Calculated properties

Calculations on Ni3SnN (Pm-3m) with GGA-PBEsol yield a D(E) averaged from about 0.4 eV below to about 0.4 eV above E_F of 0.617 states/eV per atom and a highest phonon frequency at q = 0 for the cell used in the calculation of 536.7 cm-1.
With optPBE-vdW, we obtain for orthorhombic SiS2 (-3% uniaxial strain along [100]) an E(ε) − E(0) of 0.575 meV atom⁻¹ and a tension-positive uniaxial stress of -0.202 GPa.
Calculations on ordered Zn0.5Hg0.5O (C2/c) (-1.5% biaxial strain in the (001) plane) with r²SCAN (remark: doubtful) yield a direction-averaged optical dielectric constant of 6.187 and a polarization-averaged long-wavelength refractive index of 2.487.
With PBEsol+SOC, we obtain for Sc3RhZn2 (P4/mmm) (on the lattice of Y3RhZn2) a D(E) averaged from about 0.2 eV below to about 0.2 eV above E_F of 0.830 states/eV per atom.
With HSE, we obtain for TiIrAg2 (P4/mmm) a magnetization M of 0.3 Bohr magnetons per atom.
Calculations on K2Te (P4/nmm) with HSE yield a calculated band gap E_g of 2.6 eV.
Calculations on Tl2HgSiSe4 (I-42m) (+1.2% shear strain between [110] and [001]) with HSE yield a calculated min. direct gap of 1.470 eV, an E(ε) − E(0) of 0.077 meV atom⁻¹ and a shear stress σ_s of 0.064 GPa.
With GGA-PBEsol, we obtain for Ga2AlB2N5 (Cm) (remark: without LO-TO splitting) a highest-frequency Γ mode without LO–TO splitting of 1020 cm-1.